| compound | symmetry | system | method | remark | result |
|---|---|---|---|---|---|
| alpha-Al2O3 | R-3c | N on O's site next to Zr on Al's site, charge +1, spin 1/2, about C1 symmetry, nucleus: O with 4 Al at 1.85 to 2.02 Å, 2.62 Å from the atom with the most spin | r2SCAN on HSE06 geometries | in a test radical the isotropic part was over 25% off the all-electron value | Fermi contact hyperfine coupling a_iso of ¹⁷O -17.1 MHz; ¹⁷O anisotropic HFCC A_aniso (A∥ = A_iso + 2A_aniso) -8.52 MHz |
| ferroelectric orthorhombic hafnium dioxide | - | hydrogen-titanium pair (H_{i}–Ti_{Hf}), charge 0, spin 1/2, about C1 symmetry, nucleus: O with 1 Ti at 2.09 Å and 3 Hf at 2.11 to 2.21 Å, 2.09 Å from the atom with the most spin | HSE06 | the electron may be partly the host's own | Fermi contact hyperfine coupling a_iso of ¹⁷O 2.54 MHz; ¹⁷O anisotropic HFCC A_aniso (A∥ = A_iso + 2A_aniso) -1.61 MHz; e²qQ/h for ¹⁷O -1.37 MHz; quadrupolar asymmetry parameter ηQ 0.42; atomic spin population (Voronoi partitioning) 0.007 electrons; p-orbital spin population in the atom's PAW sphere -0.003 electrons |
| monoclinic zirconium oxide | P2_1/c, #14 | lithium dopant on a zirconium site (Li_{Zr}), charge -2, spin 1/2, about C1 symmetry, nucleus: O with 2 Zr at 2.17 to 2.23 Å and 1 Li at 2.18 Å, with the most spin | DD-PBE0 on HSE06 geometries | this charge is never the stable one | Fermi contact hyperfine coupling a_iso of ¹⁷O -37.8 MHz; ¹⁷O anisotropic HFCC A_aniso (A∥ = A_iso + 2A_aniso) -128 MHz; e²qQ/h for ¹⁷O -15.5 MHz; atomic spin population (Voronoi partitioning) 0.884 electrons |